1. Na2Pb2Ge2O7 (P-3): hybrid DFT (HSE06) calculated minimum direct energy gap 4.15 eV